We ran r2SCAN + SOC on orthorhombic PtRb2As2 (Cmcm) (remark: The undoped crystal's own electrons and holes change the coefficient by 10 μV/K or more up to 10¹⁹ per cm³ at 600 K and up to 10²⁰ at 900 K, and the second set's often at heavier doping and lower temperature too. Those values, of which some even have their sign reversed, hang on the gap, and on giving electrons and holes the same relaxation time. r2SCAN usually makes a gap too narrow. HSE06 gives these bands a gap of 1.15 eV) and found that its intrinsic a-axis thermopower at 300 K is -1165 μV/K, its intrinsic a-axis thermopower at 600 K is -676 μV/K, its intrinsic a-axis thermopower at 900 K is -508 μV/K, its S_b (undoped, 300 K) is -1088 μV/K, its S_b (undoped, 600 K) is -592 μV/K and its S_b (undoped, 900 K) is -438 μV/K.
When monoclinic InBiO4 (P2/c) is calculated with r2SCAN + SOC (remark: The undoped crystal's own electrons and holes change the coefficient by 10 μV/K or more up to 10¹⁹ per cm³ at 300 K, up to 10²⁰ at 600 K and up to 10²¹ at 900 K, and the second set's often at heavier doping and lower temperature too. Those values, of which some even have their sign reversed, hang on the gap, and on giving electrons and holes the same relaxation time. r2SCAN usually makes a gap too narrow. HSE06 gives these bands a gap of 1.16 eV), the intrinsic Seebeck coefficient along the direction of highest electrical conductivity at 300 K is -305 μV/K, the intrinsic Seebeck coefficient along the direction of highest electrical conductivity at 600 K is -166 μV/K, the intrinsic Seebeck coefficient along the direction of highest electrical conductivity at 900 K is -138 μV/K, the undoped Seebeck coefficient along the second-best conducting direction at 300 K is -356 μV/K, the undoped Seebeck coefficient along the second-best conducting direction at 600 K is -178 μV/K and the undoped Seebeck coefficient along the second-best conducting direction at 900 K is -138 μV/K.